Calculated properties

Compound & Symmetry & Functional & Remark & Enthalpy of formation [eV/atom] & measured \\
\hline
Mg5S3Te2 & Imm2 & revTPSS & doubtful: it includes the strain energy of another functional's geometry & -1.2 & - \\
AlB2-type yttrium diboride & - & DFT (PBEsol) & - & -0.6 & - \\
Li₃WO₃F₃ & R3, #146 & HSE06 hybrid DFT & - & -2.6 & - \\
Zr₂VSi₂Ge & Cmmm, #65 & r2SCAN meta-GGA & - & -0.4 & - \\
Li₂BaSe₂ & P3̄m1, #164 & DFT (PBEsol) & - & -1.5 & - \\
Rb2TiBr6 & I4/m & r2SCAN meta-GGA & - & -1.8 & Rb2TiBr6 (Fm-3m): formation enthalpy = -1517 kJ/mol, or -1.747 eV/atom \\
SrBiBS4 & C2/m & rev-vdW-DF2 & - & -1.1 & - \\
Li₂ZnGeS₄ & I4̄2m, #121 & rev-vdW-DF2 & - & -1.0 & - \\
SrOs₂O₆ & P3̄1m, #162 & RPA@r2SCAN & - & -1.5 & - \\
NbCo2Pt & Fm-3m & LAK & - & -0.2 & - \\
TaNbCN & R3m & PBEsol+SOC & doubtful: it includes the strain energy of another functional's geometry & -0.9 & - \\
K5AuO2S & P4/mmm & SCAN+rVV10 & - & -1.3 & - \\
Na2CdSnSe2S2 & C2 & DFT-LDA & doubtful: it includes the strain energy of another functional's geometry & -0.8 & - \\
TiTaCo2Ge2 & P4mm & DFT-LDA & - & -0.6 & - \\
CuCdZnO₃ & P3̄m1, #164 & vdW-DF2 & - & -1.1 & - \\
Hf₂TiSiO₈ & Cmm2, #35 & BEEF-vdW & - & -3.1 & - \\
BaRuIrGe₂ & I4̄m2, #119 & r2SCAN-L & - & -0.6 & - \\
HfCoP & P6̄m2, #187 & RPA@r2SCAN & doubtful: it includes the strain energy of another functional's geometry & -0.9 & - \\
Na₂AuBi & Cmcm, #63 & HSE06 hybrid DFT & - & -0.4 & - \\
Mg₇Zn & Fm3̄m, #225 & HSE06 hybrid DFT & doubtful: it includes the strain energy of another functional's geometry & 0.0 & - \\
Ta₂PdSb₃ & P4̄m2, #115 & r2SCAN meta-GGA & - & -0.1 & - \\
HfSn₂Se₆ & C2/m, #12 & OFR2 & doubtful: it includes the strain energy of another functional's geometry & -0.7 & - \\
YCuP & P-62m & DFT (PBEsol) & - & -0.9 & - \\
TiV₂C & Cmcm, #63 & HSE06 hybrid DFT & - & -0.5 & - \\
NiCu₃ & Cmmm, #65 & PET-OMat-S (machine-learned potential) & - & 0.0 & - \\
WSi3C4 & Amm2 & PET-OMAD-S (machine-learned potential) & - & 0.2 & - \\
ZrScPd₄Zn₆ & I4mm, #107 & PET-MAD-S 1.6 (machine-learned potential) & - & -0.5 & - \\
CuAuAgIn₂ & P3m1, #156 & DFT (PBEsol) & - & -0.1 & - \\
CaLi₂Zn₂ & I4/mmm, #139 & r2SCAN meta-GGA & - & -0.1 & - \\
Au₂ZnGeTe₄ & I4̄, #82 & r2SCAN+rVV10 & doubtful: it includes the strain energy of another functional's geometry & -0.1 & - \\
AlAsO4 & Cmcm & LAK & doubtful: it includes the strain energy of another functional's geometry & -2.2 & AlAsO4 (P3121): formation enthalpy = -1431.1 kJ/mol, or -2.4721 eV/atom (298.15 K) \\
CaMn₂P₂ & P2₁/m, #11 & r2SCAN meta-GGA & doubtful & -0.8 & - \\